Calculated properties

## pyrochlore praseodymium zirconate
r2SCANh results
εs: 30.3

## Na2CoGeO4 in Pmn21
r2SCAN+U, with HSE06's ε∞ results
εs: 5.8

## V6Fe4Mn3O24 in No. 2
r2SCAN+U+rVV10, with HSE06's ε∞ results
εs: 13.1

## Ag2HgO2 in P43212
HSEsol results
εs: 8.3